Simulation summary

With PBE, we obtain for RuCr$_{2}$Pd (P4/mmm, No. 123) a DOS within ~0.4 eV of E$_{F}$ of 1.345 states/eV per atom and a highest spin moment of any atom of 2.452 μB.